formula; case; method; remark; result
the reaction SiFI3* → SiFI2* + I* on Si-terminated CoSi2(111); -; r2SCAN+rVV10//rev-vdW-DF2; not checked against measurements; reaction energy (each species adsorbed separately) -1.63 eV
the gas-phase dissociative ionization e⁻ + GaH3(NH3) → GaH3⁺ (as loosely held pieces) + NH3 + 2 e⁻; -; ωB97M-V//ωB97X-D3(BJ); not checked against measurements; thermochemical threshold energy at 0 K 11.05 eV
the gas-phase dissociative ionization e⁻ + GaMe2Ph → GaMePh + CH3⁺ + 2 e⁻; -; ωB97M-V//ωB97X-D3(BJ); not checked against measurements; thermochemical threshold energy at 0 K 13.03 eV
initially clean rutile TiO2(110) with 2.6 O atoms per nm² each replaced by 2 F atoms; 1.15 nm² cell; r2SCAN+rVV10; sensitive to the slab's thickness; "mean Bader charge before the modification (surface Ti bonded to 1 F of the added atoms) 2.33 e; mean Bader charge after the modification (surface Ti bonded to 1 F of the added atoms) 2.38 e; mean length of the intact back bonds to O before the modification (surface Ti bonded to 1 F of the added atoms) 1.968 Å; mean length of the intact back bonds to O after the modification (surface Ti bonded to 1 F of the added atoms) 1.982 Å"